Calculations on cubic TaNb₃Co₈Al₄ intermetallic (space group Pm3̄m, cubic) with LAK yield a density of states within about 0.4 eV of the Fermi energy of 0.233 states/eV per atom, a DOS spin polarization near EF of 87.45 % and a max. atomic spin moment ms of 1.278 Bohr magnetons. With DFT (r2SCAN), we obtain for vanadium-site Sn in a sheet of platinum vanadium sulfide PtV₂S₆ (1 in 6) (remark: doubtful) a work function φ of 6.00 eV.